Calculated properties

Formula & Method & Remark & d$_{TS}$(ad–Cu), shortest, lowest-barrier hop [angstrom] & Height above the topmost atom of the clean surface at the saddle point of the lowest-barrier hop [angstrom] & Bader charge at the transition state for the most favourable hop [e] & Adatom local spin magnetic moment, magnitude, by Hirshfeld analysis at the saddle of the minimum-barrier hop [μ_B] \\
\hline
single Co adatom on the Cu_0.75In_0.25 top layer of Cu(100) & r²SCAN+rVV10 & the added element's arrangement is assumed & 2.25 & 1.43 & 0.13 & 2.10 \\